Simulation summary

orthorhombic Au3BaP (Cmcm) / r2SCAN / density of states at the Fermi energy: 0.41 per eV per atom
Ca2Pt3AlSi4 (P-4m2) / r2SCAN / density of states at the Fermi energy: 0.35 per eV per atom
tetragonal CuMg8 (I4/mmm) / r2SCAN / density of states at the Fermi energy: 0.39 per eV per atom
orthorhombic Pt6MgSc5 (Immm) / r2SCAN / density of states at the Fermi energy: 0.47 per eV per atom
orthorhombic Cu3RhSr (Cmcm) / r2SCAN / density of states at the Fermi energy: 0.45 per eV per atom
hexagonal Co3FeY2 (P63/mmc) / r2SCAN / density of states at the Fermi energy: 0.84 per eV per atom
monoclinic Ga3ZnSc6 (P21/m) / r2SCAN / density of states at the Fermi energy: 0.68 per eV per atom
monoclinic Zn2Sr6N (P21/c) / r2SCAN / density of states at the Fermi energy: 0.33 per eV per atom
YSc6Se8 (Fm-3m) / r2SCAN / density of states at the Fermi energy: 0.45 per eV per atom
tetragonal NiV2 (P42/mnm) / r2SCAN / density of states at the Fermi energy: 1.03 per eV per atom
monoclinic Ir3RuFe (C2/m) / r2SCAN / density of states at the Fermi energy: 0.79 per eV per atom
cubic NbMn2Si (Fm-3m) / r2SCAN / density of states at the Fermi energy: 0.34 per eV per atom
rhombohedral PtCo8Zr3 (R3m) / r2SCAN / density of states at the Fermi energy: 0.79 per eV per atom
orthorhombic Zn11Hf3 (Immm) / r2SCAN / density of states at the Fermi energy: 0.41 per eV per atom
hexagonal Sn2Pd4YCa (P-6m2) / r2SCAN / density of states at the Fermi energy: 0.49 per eV per atom
rhombohedral PtPd6Ca3B2 (R-3m) / r2SCAN / density of states at the Fermi energy: 0.18 per eV per atom
hexagonal Ta3B2S (P63/mmc) / r2SCAN / density of states at the Fermi energy: 0.25 per eV per atom
ScCo4Al (F-43m) / r2SCAN / density of states at the Fermi energy: 1.08 per eV per atom
ScCuAuIn (F-43m) / r2SCAN / density of states at the Fermi energy: 0.37 per eV per atom
V2Ni2Rh (C2/m) / r2SCAN / density of states at the Fermi energy: 0.77 per eV per atom
Ca4La2As3O2 (I4/mmm) / r2SCAN / density of states at the Fermi energy: 0.29 per eV per atom
tetragonal LaGeSi (I-4m2) / r2SCAN / density of states at the Fermi energy: 0.51 per eV per atom
rhombohedral Sn2InPd4Ca (R-3m) / r2SCAN / density of states at the Fermi energy: 0.33 per eV per atom
ScNbGa (P4/nmm) / r2SCAN / density of states at the Fermi energy: 0.35 per eV per atom
orthorhombic RhNi4Y (Cmmm) / r2SCAN / density of states at the Fermi energy: 0.84 per eV per atom
tetragonal Al2GaZn9 (P4/mmm) / r2SCAN / density of states at the Fermi energy: 0.29 per eV per atom
tetragonal AlGa2ZnLa (I-4m2) / r2SCAN / density of states at the Fermi energy: 0.29 per eV per atom
orthorhombic Ag4Mg (Immm) / r2SCAN / density of states at the Fermi energy: 0.27 per eV per atom
tetragonal CuPt2Ti (I4/mmm) / r2SCAN / density of states at the Fermi energy: 0.43 per eV per atom
orthorhombic P (Pmna) / r²SCAN+rVV10 / density of states at the Fermi energy: 0.009 per eV per atom
monoclinic Bi2Cs3 (C2/c) / r²SCAN+rVV10 / density of states at the Fermi energy: 0.59 per eV per atom
monoclinic W3VP8 (Cm) / r2SCAN / density of states at the Fermi energy: 0.25 per eV per atom